transition-state theory on RPBE with r2SCAN+rVV10's prefactor gives the Cu monomer on a monolayer of Pt strained pseudomorphically to Ir(111) (remark: not checked against measurements; the added element's arrangement is assumed) a hopping rate per path in the easiest direction at 25 °C of 1e+10 s⁻¹, a hopping rate per path in the easiest direction at 100 °C of 3e+10 s⁻¹ and a hopping rate per path in the easiest direction at 250 °C of 1.1e+11 s⁻¹.
ωB97X-D3(BJ) predicts that gaseous SiF2BrI (name: bromodifluoroiodosilane) has a ZPE of 0.236 eV, a harmonic wavenumber of the lowest-frequency vibration of 100 cm^-1 and an ω_max (harmonic) of 975 cm^-1.
PBEsol + non-self-consistent spin-orbit coupling on rescaled r2SCAN geometries predicts that a free-standing 0.44 nm diameter [110] nanowire of Ta in Im-3m (4 atoms per repeat, 300 K, current along the wire) (remark: not checked against measurements; run without spin, though it may be magnetic) has a conductance in the ballistic limit of 4.00 G₀, a ballistic conductance per unit area of 2.03 ×10¹⁵ S/m², a Sharvin conductance per unit area relative to the bulk value of 1.13 and an electrical conductivity normalized to the bulk value for the same constant relaxation time of 1.00.
r²SCAN gives Hf on Ga's site in GaAl7N8 in Cm (an ordered alloy) a number of singly occupied orbitals in the +1 charge state of 0.0 and a number of singly occupied orbitals in the 0 charge state of 1.
LAK + Boltzmann transport with a constant mean free path predicts that Pd2PbBi in Cmc21 (r2SCAN structure, axes b < a < c) (remark: the same calculation in r2SCAN missed its lab check; a component's sign depends on the scattering that is assumed) has a normal Hall coefficient at 295 K (low field along a, negative for n-type conduction) of -4.32 ×10⁻¹⁰ m³/C, an ordinary Hall coefficient R_0 at 295 K in a weak field parallel to b (negative for electron-like carriers) of 0.605 ×10⁻¹⁰ m³/C, an initial slope dρ_H/dB of the ordinary Hall resistivity at 295 K for B ∥ c (negative if electron-like) of 1.01 ×10⁻¹⁰ m³/C and an ordinary ⟨R_H⟩ (295 K, B → 0, orientation average) of -0.899 ×10⁻¹⁰ m³/C.
r²SCAN gives an O atom (bonded to 1 In, 1 Ga and 1 Zn; 2.95 Å from the defect) at interstitial H (charge +1; as a hydroxyl; nearest metals Ga at 2.7 Å, In at 2.8 Å, In at 2.8 Å, In at 2.8 Å and Zn at 2.9 Å) in In-Ga-Zn oxide (amorphous, 3:1:2 metal atomic ratio) (remark: not checked against measurements; a learned potential made the glass; includes a lasting rearrangement of the glass; without the cell's charged background, about 0.2 eV higher per unit of positive charge; with the core hole its sign may differ) an initial-state O 1s core-level binding energy shift relative to the O average in the defect-free film of 0.28 eV and an initial-state ΔBE(O 1s) vs. the same atom without the defect of -0.15 eV.
r²SCAN gives an O atom (bonded to 1 In, 1 Ga and 2 Zn; to 1 In, 1 Ga and 1 Zn without the defect; 3.56 Å from the defect) at interstitial H (charge +1; as a hydroxyl; nearest metals Ga at 2.3 Å, Zn at 2.5 Å, Zn at 2.6 Å, Ga at 2.6 Å and Zn at 2.8 Å) in amorphous InGaZnO₄ cooled from the melt at 270 K/ps (remark: not checked against measurements; a learned potential made the glass; includes a lasting rearrangement of the glass; without the cell's charged background, about 0.2 eV higher per unit of positive charge; with the core hole its sign may differ) an initial-state O 1s core-level binding energy shift relative to the O average in the defect-free film of 0.05 eV and an initial-state ΔBE(O 1s) vs. the same atom without the defect of 0.67 eV.
r2SCAN+rVV10//rev-vdW-DF2 predicts that SiHF₃(ads) → SiHF₂(ads) + F(ads) on C54-TiSi₂(131) (Si/Ti termination, a < b < c) (remark: the same calculation in rev-vdW-DF2 missed its lab check; the barrier may be too low, as DFT didn't follow the whole path) has a transition-state energy relative to the adsorbed reactant of 0.07 eV and an E_TS − E(gas-phase reactant) of -1.30 eV.
LAK on r2SCAN geometries gives a metal with a share of the trapped electrons at an O vacancy holding one H (charge -1; with two electrons trapped on metals) in amorphous In-Zn oxide (In:Zn = 1:1) (remark: such values missed their lab check, which had only other elements; a learned potential made the glass; most sites may ionize in a larger cell; some sites aren't minima in HSE06; most sites are probably less stable than at charge +1) an absolute value of C_Q(¹¹⁵In), averaged over 8 In-occupied sites of 271 MHz, a lowest absolute value of C_Q(¹¹⁵In) across 8 sites occupied by indium of 56 MHz, a max. absolute ¹¹⁵In QCC (C_Q, 8 In sites) of 533 MHz and a site-to-site variation in the absolute ¹¹⁵In quadrupole coupling constant C_Q (1σ, 8 indium sites) of 145 MHz.
r2SCAN + harmonic transition-state theory gives a regular Si-O bond near the interface of Si4O5N2 on Si(001) (0.7 Å into the Si from interface 1, total charge 0, reaction: Si-O + HF → Si-F + H-O) (remark: one path at one site in one model; only H's modes are counted, with one too many at the saddle; no tunnelling; not checked against measurements) a forward kinetic isotope effect, k_H/k_D, at 125 °C of 2.0, a forward kinetic isotope effect, k_H/k_D, at 400 °C of 1.4, a ratio of reverse rate constants for H and D, k_r(H)/k_r(D), at 125 °C of 2.5 and a ratio of reverse rate constants for H and D, k_r(H)/k_r(D), at 400 °C of 1.6.
PBEsol (partly with r2SCAN force constants) + T-matrix and Boltzmann transport gives interstitial H in zinc-blende GaP in F-43m (charge -1, no free-carrier scattering, 1e20 defects/cm³) (remark: the same calculation in r2SCAN missed its lab check on dopants that give free carriers; the defect's scattering is probably a little low; may not be converged in the phonon mesh) a κ_ph at T = 200 K of 49.7 W m-1 K-1, a κ_ph at T = 400 K of 28.0 W m-1 K-1 and a κ_ph at T = 600 K of 19.9 W m-1 K-1.
rev-vdW-DF2 predicts that an ordered monolayer of the thiol C7H8S (R-SH → RS* + H*, R = benzyl, H* on a surface anion) on bare m-HfO₂(1̄11) surface (molecules packed at 2.29 per nm², 1 to a cell) (remark: not checked against measurements) has a reaction energy per molecule relative to the uncoated surface and gas-phase molecules (negative = favorable) of -1.98 eV and an areal reaction energy ΔE/A (uncoated surface and gas as reference, ΔE < 0 favorable) of -4.5 eV/nm².